Be-alloyed rock-salt MgO containing 4 Be in place of Mg per 16 formula units, one special quasirandom structure, (001) film biaxially strained by -2%, space group P1, pseudocubic a ≤ b by PBEsol on r2SCAN+rVV10 geometries (remark: this method missed its lab check) => optical permittivity along a 3.15, optical permittivity along b 3.16, optical permittivity along c 3.19
perovskite SrTiO3, (110) film at -1% biaxial strain, space group Cm, pseudocubic axes a ≤ b by PBEsol (remark: the same calculation in PBEsol on the r2SCAN+rVV10 structure missed its lab check; its symmetry isn't settled) => optical permittivity along a 6.24, optical permittivity along b 6.26, optical permittivity along c 6.29
RP-phase Ba4Zr3O10, stress-free, space group Cmce, the ideal Ruddlesden-Popper cell's axes a ≤ b by PBEsol (remark: the same calculation in PBEsol on the r2SCAN+rVV10 structure missed its lab check; its symmetry isn't settled) => optical permittivity along a 4.75, optical permittivity along b 4.75, optical permittivity along c 4.77
TiO2 with a rutile-type crystal structure, (001)-oriented film under +2% epitaxial strain, I-4 symmetry, axes of the ideal rutile cell, a ≤ b by PBEsol on r2SCAN+rVV10 geometries (remark: this method missed its lab check; its symmetry isn't settled) => optical permittivity along a 6.87, optical permittivity along b 6.87, optical permittivity along c 8.67
(001)-oriented anatase TiO2/SnO2 superlattice, 2 and 2 cation planes in turn, stress-free, space group Pmma, the ideal anatase cell's axes a ≤ b by PBEsol on r2SCAN+rVV10 geometries (remark: this method missed its lab check) => optical permittivity along a 5.59, optical permittivity along b 5.14, optical permittivity along c 5.07
anatase TiO2 supercell of 16 formula units with 1 Ti replaced by Sr and 2 H added interstitially, lowest-energy config. found, stress σ = 0, s.g. C2, ideal anatase axes a ≤ b by PBEsol (remark: the same calculation in PBEsol on the r2SCAN+rVV10 structure missed its lab check) => optical permittivity along a 6.28, optical permittivity along b 6.28, optical permittivity along c 5.81
SrTiO3 perovskite, (111) film clamped to the lattice of BaSnO3, space group Cc, pseudocubic axes a ≤ b ≤ c by PBEsol on r2SCAN+rVV10 geometries (remark: this method missed its lab check) => optical permittivity along a 5.25, optical permittivity along b 5.36, optical permittivity along c 5.37
rutile TiO2 with 1 La for Ti and 1 Ta for Ti in 16 formula units, lowest arrangement found, stress-free, space group P1, the ideal rutile cell's axes a ≤ b by LDA (remark: the same calculation in PBEsol on the r2SCAN+rVV10 structure missed its lab check; the rutile cell is partly reconstructed; the rutile cell can't hold a distortion that may lower it) => optical permittivity along a 6.84, optical permittivity along b 6.92, optical permittivity along c 8.02